Calculated properties

Calculations on In2B3P5 (No. 44) (keeping the Ga2B3P5 lattice) with TASK yield a N(E) within ~0.2 eV of EF of 0.040 states/eV per atom.
With vdW-DF-cx, we obtain for Ga3Al2P4Sb (No. 160) (remark: doubtful: it includes the strain energy of another functional's geometry) a formation enthalpy of -0.37 eV atom⁻¹.
With PBEsol+DMFT, we obtain for Mn2Fe2HfZrSi4 (C222) (+3.6% shear strain between [010] and [001]) a maximum dynamically screened moment of a d shell in the paramagnetic state of 2.524 Bohr magnetons and a max. instantaneous d moment of 2.915 Bohr magnetons.
With DFT-PBEsol, we obtain for ordered Rb1.5K0.5S (No. 115) an εs of 6.4.
With r2SCAN+D3(BJ), we obtain for InGa5Se6 (No. 8) an average distance from Ga to its 4 nearest neighbors of 2.463 Å and an average distance from In to its 4 nearest neighbors of 2.640 Å.
With DFT (r2SCAN), we obtain for RaS2 (No. 15) a volume per atom of 32.2 Å^3/atom.
With OFR2, we obtain for Mg4Te3O (No. 215) a harmonic mean of the directional hole effective masses of 0.546 mₑ.
Calculations on YZr2Au (P4mm) with DFT (r2SCAN) yield a theoretical energy band gap of 0.00 eV.
With PET-OMat-S (machine-learned potential), we obtain for PbSnSSe (No. 10) (-1.5% strain applied along the [100] axis) a lowest optical phonon frequency at Γ (imaginary shown as negative) of -64.60 cm-1.
With DFT-PBEsol, we obtain for SrFeGe (No. 129) (remark: not the ground state) an elastic modulus C13 of 24.68 GPa, an elastic modulus C33 of 31.02 GPa, an elastic modulus C44 of 19.85 GPa, a largest atomic spin magnetic moment of 1.496 Bohr magnetons, a Poisson's ratio from the Hill-averaged bulk and shear moduli of 0.240 and a longitudinal wave velocity of the polycrystalline aggregate of 3.412 km/s.
Calculations on TaNbCo3Ag (R3m) (on the lattice of TaNbCo3Cu) with DFT-PBEsol (remark: without LO-TO splitting) yield a top zone-centre optical mode of 454 cm-1.
Calculations on NiCuS2 (No. 115) with hybrid DFT (HSE06) yield a theoretical energy band gap of 0.00 eV.
Calculations on CClN (No. 59) with G0W0+BSE (remark: doubtful: the result may have an error that comes from the set-up or the analysis) yield a binding energy Eb of the lowest-energy direct exciton of 3.668 eV and an excitation energy of the lowest-lying bright excitonic state of 6.325 eV.
Calculations on ScMnAsO (No. 129) with HISS yield a net magnetic moment μ of 1.18 μB per atom.
With AM05, we obtain for monoclinic AlNbO4 (C2/m) (+1% biaxial strain in the (001) plane) a theoretical min. direct gap of 3.811 eV.
Calculations on YTiNi4Ga2 (No. 187) with DFT-PBEsol yield a lowest optical phonon frequency at Γ (imaginary shown as negative) of 87.55 cm-1, a basal-plane resistivity due to electron-phonon scattering at 300 K of 25.58 μΩ cm, a ρc (phonon-limited, 300 K) of 65.99 μΩ cm, an electron-phonon coupling strength λ of 0.449 and a mean free path le of conduction electrons at 300 K of 3.964 nm.